DFT results

monoclinic AgCu2Sn [P2_1/m, No. 11] | PBE | density of states within about 0.4 eV of the Fermi level: 0.281 states/eV per atom
triclinic Cd3HgTe5Zn [P1, No. 1] | PET-OMAD-S (machine-learned potential) | formation energy: -0.33 eV/atom